formula & symmetry & case & theory & remark & result \\
\hline
W2S3I2Br2 & P1 & - & rev-vdW-DF2 & - & ΔE$_f$ -0.38 eV/atom \\
AlGa3AsSb3 & P3m1 & +2% biaxial strain in the (0001) plane, other dimensions held & DFT (PBEsol) & - & near-Fermi-level density of states (DOS, window half-width ≈ 0.2 eV) 0.044 states/eV per atom; strain energy per atom 8.345 meV per atom; direction-averaged in-plane stress σ$_{ip}$ (positive for tension) 2.459 GPa \\
tetragonal NdIrP & I4$_1$md & - & DFT (PBEsol) & - & V/N 19.0 Å³ per atom \\
cubic NaAg$_2$AlF$_6$ & Fm$\bar{3}$m & 1.5 GPa & HSE06 hybrid DFT & - & V/N 12.5 Å³ per atom \\
monoclinic Sc$_4$TeSe$_5$ & C2 & - & DFT (PBEsol) & - & median photon energy hν for optical transitions 2.970 eV \\
ZrTaFe2Ir2Ga2 & P-4m2 & - & rMS-RPBEl & - & near-Fermi-level density of states (DOS, window half-width ≈ 0.2 eV) 0.211 states/eV per atom; spin polarization near the Fermi level 90.58 %; maximum spin magnetic moment on a single atom 0.696 μ_B \\
Al3Ga4P6As & R3m & - & DFT (PBEsol) & - & ΔE$_f$ -0.46 eV/atom \\
Heusler Co$_2$FeSi & - & under uniaxial strain of +3% in the [111] direction & PBEsol+DMFT & - & highest long-lived on-site d-electron moment in the paramagnetic (PM) phase 2.499 μ_B; maximum equal-time d-shell moment 2.709 μ_B \\
RbAsBr4 & C2 & - & SevenNet-l3i5 (machine-learned potential) & - & lowest zone-center optical phonon frequency (negative if imaginary) 25.43 cm⁻¹ \\
orthorhombic CrMn$_2$Ir$_3$ & Amm2 & in the CrIr$_3$Ru$_2$ lattice & r2SCAN meta-GGA & - & net magnetization 1.52 Bohr magnetons per atom \\
rhombohedral CdMg$_3$O$_4$ & R$\bar{3}$m & - & AK13 & - & electron effective mass m* 0.56 m_0 \\
tetragonal Na$_3$AlF$_6$ & I4/mmm & 5 GPa & r2SCAN meta-GGA & - & electron effective mass m* 0.62 m_0 \\
rhombohedral Hg$_2$Mg$_3$S$_4$Se & R3m & [11$\bar{2}$0], [0001] shear strain component = +1.5% & r2SCAN meta-GGA & - & electron effective mass m* 0.16 m_0 \\
brownmillerite Sr$_2$In$_2$O$_5$ & Ima2 & +0.8% equibiaxial strain in (100) & r2SCAN meta-GGA & - & electron effective mass m* 0.32 m_0 \\
BaSr2Ti3O9 & P-3m1 & +0.8% biaxial strain in the (0001) plane & r2SCAN meta-GGA & - & V/N 12.4 Å³ per atom \\
monoclinic IrPt$_2$Al$_4$ & C2/m & - & r2SCAN meta-GGA & - & V/N 15.5 Å³ per atom \\
cubic La$_3$RuSn & Pm$\bar{3}$m & - & vdW-DF-cx & - & V/N 31.5 Å³ per atom \\
monoclinic In$_3$AsS$_3$ & P2$_1$/m & - & PET-MAD-S 1.6 (machine-learned potential) & - & Voigt–Reuss–Hill shear modulus 23.77 GPa; VRH-averaged elastic modulus E 62.42 GPa; Poisson's ratio (Voigt–Reuss–Hill average) 0.313; longitudinal acoustic velocity (polycrystalline average) 4.065 km/s; transverse wave speed c$_T$ in a polycrystalline solid 2.121 km/s; Debye temperature (elastic) 247.9 K \\
tetragonal K$_2$LiScBr$_6$ & I4/m & - & r2SCAN0 & - & theoretical lowest direct band-gap energy E$_{dir}$ 5.609 eV \\
orthorhombic Fe$_2$Co$_4$Si$_3$Ge & Pmm2 & under uniaxial strain of -1% in the [001] direction & DFT (PBEsol) & - & longest Si–X distance (X = first-shell neighbor) 2.551 Å; mean transverse strain ε$_{trans}$ 0.258 % \\
tetragonal V$_3$MoC$_4$ & P4/mmm & in the V$_3$CrC$_4$ lattice & DFT (PBEsol) & - & elastic stiffness constant C$_{33}$ 917.6 GPa; elastic stiffness constant C$_{44}$ 197.3 GPa; Poisson's ratio (Voigt–Reuss–Hill average) 0.254; longitudinal acoustic velocity (polycrystalline average) 10.37 km/s; transverse wave speed c$_T$ in a polycrystalline solid 5.954 km/s; Debye temperature (elastic) 961.7 K \\
cubic Sr$_2$FeZnO$_6$ & Fm$\bar{3}$m & 9 GPa & MACE-MPA-0 (machine-learned potential) & - & V/N 11.3 Å³ per atom \\
NaAg3ZrSe2S2 & Cmm2 & - & DFT (PBEsol) & - & V/N 25.4 Å³ per atom \\
tetragonal Ni$_5$Pd & P4/mmm & - & PET-OMat-S (machine-learned potential) & - & Voigt–Reuss–Hill shear modulus 82.11 GPa; VRH-averaged elastic modulus E 216.0 GPa; elastic stiffness constant C$_{11}$ 318.0 GPa; elastic stiffness constant C$_{12}$ 106.0 GPa; elastic stiffness constant C$_{13}$ 165.5 GPa; elastic stiffness constant C$_{33}$ 245.3 GPa \\
tetragonal Cs$_2$FeBrF$_6$ & I4/mmm & magnetic moments reversed on every other (101) plane & N12-SX & - & theoretical electronic band gap 3.12 eV \\
cubic MnAgCuAl & F$\bar{4}$3m & +1% equibiaxial strain in (001) & DFT (PBEsol) & - & orbital moment m$_{orb}$ of the most strongly magnetic element 0.002 μ_B; strain energy per atom 0.170 meV per atom; direction-averaged in-plane stress σ$_{ip}$ (positive for tension) 0.386 GPa \\
hexagonal BBr$_3$ & P6$_3$/m & 8 GPa & PBEsol+D3 & - & Voigt–Reuss–Hill shear modulus 24.33 GPa; VRH-averaged elastic modulus E 62.84 GPa; elastic stiffness constant C$_{11}$ 100.5 GPa; elastic stiffness constant C$_{12}$ 30.73 GPa; elastic stiffness constant C$_{13}$ 28.55 GPa \\
rhombohedral LaZnGeI & R$\bar{3}$m & - & vdW-DF-C09 & - & theoretical lowest direct band-gap energy E$_{dir}$ 0.839 eV \\
rhombohedral MnTiCl$_6$ & R$\bar{3}$ & [11$\bar{2}$0], [0001] shear strain component = +1.12% & HLE17 & - & net magnetization 0.62 Bohr magnetons per atom \\
tetragonal NbPd & P4/nmm & - & PET-MAD-S 1.6 (machine-learned potential) & - & elastic stiffness constant C$_{44}$ 70.41 GPa; Poisson's ratio (Voigt–Reuss–Hill average) 0.413 \\
CoPtAgAl3 & I4/mmm & - & DFT (PBEsol) & without LO-TO splitting & highest optical phonon frequency at Γ 347 cm⁻¹ \\
tetragonal Hf$_3$B$_2$ & P4/mbm & - & r2SCAN meta-GGA & - & theoretical density 12.73 g/cc; mean nearest-neighbor separation 2.280 Å; lattice parameter along the a axis 6.452 Å; lattice parameter c 3.492 Å; mean first-shell distance at the Hf site 2.723 Å \\